the sodium thallium bromide NaTlBr$_{4}$ (Cmcm) was studied in HSE06 hybrid DFT, where its computed VBM–CBM gap equals 2.65 eV.
Within r2SCAN+U, Fe$_{2}$P$_{2}$O$_{7}$ (iron(II) pyrophosphate) (P$\bar{1}$) is found to have a m$_{h}$* (41° from a*) of 34 m_0 and an effective hole mass along a direction tilted 39° from the c axis of 47 m_0.
glaserite-type Rb$_{3}$NaRu$_{2}$O$_{8}$ was studied in r2SCAN meta-GGA, where its 4p-projected electron count per Rb site in the occupied bands equals 6.0, its occupied Rb 4p band centre relative to the VBM equals -10.40 eV, its 4d-projected electron count per Ru site in the occupied bands equals 5.5, its occupied Ru 4d band centre relative to the VBM equals -5.75 eV, its 2p-projected electron count per O site in the occupied bands equals 4.8 and its occupied O 2p band centre relative to the VBM equals -3.74 eV.
the cesium strontium mercury fluoride Cs$_{3}$SrHg$_{2}$F$_{9}$ (P$\bar{3}$m1) was studied in HSE06 hybrid DFT, where its computed minimum direct band gap equals 4.00 eV, its computed SOC-corrected band gap equals 3.88 eV and its computed smallest direct gap including spin–orbit coupling (SOC) equals 3.88 eV.
Ti2RuIn (P4/mmm) was studied in r2SCAN meta-GGA, where its ε″ (interband, 0.5 eV) equals 33, its ε″ (interband, 0.75 eV) equals 25, its ε″ (interband, 1 eV) equals 26, its ε″ (interband, 1.25 eV) equals 28, its ε″ (interband, 1.5 eV) equals 31 and its ε″ (interband, 2 eV) equals 33.
Within r2SCAN meta-GGA, the Mg-Rh-Zn compound MgRh$_{2}$Zn$_{3}$ (P2$_{1}$/m) is found to have a C$_{44}$ of 64.8 GPa, a C$_{55}$ of 22.3 GPa, a C$_{66}$ of 76.4 GPa, a C$_{15}$ of 1.2 GPa, a C$_{25}$ of 15.6 GPa and a C$_{35}$ of -9.7 GPa.
AgSn2SbTe4 (P2/m) was studied in r2SCAN+rVV10, where its C$_{46}$ equals 11.1 GPa.
K2ZrSi3O9·H2O (P212121) was studied in r2SCAN shifted to the HSE06 gap, where its energy at which direct absorption first reaches 1 per micrometre equals 7.08 eV, its computed E$_{onset}$ − E$_{g}$ equals 0.27 eV, its energy at which direct absorption first reaches 10 per micrometre equals 7.20 eV, its linear absorption coefficient (direct transitions, 589 nm) equals 0.00 per μm and its ideal PCE at 0.5 μm absorber thickness (direct transitions only) equals 0.0 %.
Within r2SCAN meta-GGA, Mn2Rh5SiB2 (P4/mbm) is found to have an elastic shear modulus of 108 GPa, a tensile modulus of 281 GPa, a lateral contraction ratio ν of 0.30, a theoretical density of 9.17 g cm⁻³, a B of 233 GPa and an A$_{U}$ of 0.10.
the rubidium silver calcium chloride Rb$_{3}$Ag$_{2}$CaCl$_{9}$ (P$\bar{3}$m1) was studied in r2SCAN+rVV10, where its bare intraband plasma frequency ħω_p equals 0.94 eV, its lowest of the three principal unscreened plasma energies equals 0.61 eV, its lowest plasmon frequency equals 1.73 eV, its width of the transparent region above the plasmon frequency equals 0.38 eV, its solar absorptance α$_{s}$ (opaque) equals 73 % and its T$_{vis}$ of a 10 nm film equals 88 %.
Rb$_{2}$Pu(BO$_{3}$)$_{2}$ (R$\bar{3}$m) was studied in r2SCAN+U, where its mean atoms-in-molecules (AIM) basin volume for Rb equals 23.6 Å³, its mean atoms-in-molecules (AIM) basin volume for Pu equals 16.2 Å³, its mean atoms-in-molecules (AIM) basin volume for B equals 1.7 Å³ and its mean atoms-in-molecules (AIM) basin volume for O equals 16.3 Å³.
Within r2SCAN shifted to the HSE06 gap, the calcium cerium rhenium hydride CaCeReH$_{6}$ (F$\bar{4}$3m) is found to have an energy at which direct absorption first reaches 10 per micrometre of 2.90 eV, a linear absorption coefficient (direct transitions, 589 nm) of 0.00 per μm and an ideal PCE at 0.5 μm absorber thickness (direct transitions only) of 3.4 %.
Nd4N2S3 (C2/m) was studied in r2SCAN meta-GGA (remark: 4f levels left out), where its energy above the convex hull equals 0.0 meV per atom and its theoretical density equals 5.40 g cm⁻³.
the silver vanadium selenide Ag$_{2}$VSe$_{4}$ (P$\bar{4}$2m) was studied in r2SCAN+rVV10, where its mean imaginary dielectric constant ε₂ due to interband transitions at wavelengths of 800 to 2500 nm equals 1.9.
Within r2SCAN+rVV10, the potassium mercury chloride KHgCl$_{3}$ (C2/m) is found to have a density of states effective mass for electrons of 0.55 m_0, a 300 K effective density of conduction-band states N$_{C}$ of 1e+19 cm^-3, an energy offset of the second conduction band from the first of 0.83 eV, a hole mass of 2.5 m_0, a density of states effective mass of holes of 3.7 m_0 and a valence-band effective DOS at 300 K of 1.8e+20 cm^-3.
Na3NiO3 (P-1) was studied in r2SCAN+U, where its mean Ni spin magnetic moment including the spin polarization it induces equals 3 Bohr magnetons.